{"formula": "quartz (silica)", "sg": "P3_221, trigonal", "case": "Ag replacing Si (Ag_Si), lowest formation energy configuration for each q", "xc": "DFT-HSE06", "remark": "depends on the cell's size; not checked against measurements", "pressure coefficient of the transition level's height above the valence band (0/-1) [meV/GPa]": 91, "pressure coefficient of the transition level's depth below the conduction band (0/-1) [meV/GPa]": 14}
{"formula": "m-hafnium oxide", "case": "C interstitial defect (C_i), lowest formation energy configuration for each q", "xc": "DFT-HSE06", "remark": "an unsure charge correction; not checked against measurements", "pressure coefficient of the transition level's height above the valence band (+4/+2) [meV/GPa]": 7, "pressure coefficient of the transition level's depth below the conduction band (+4/+2) [meV/GPa]": -7}